DFT results

[DFT (PBEsol)] NiMgN(110) surface (P4/mmm), 13.2 Å film (remark: doubtful): largest spin moment on one atom = 0.289 μB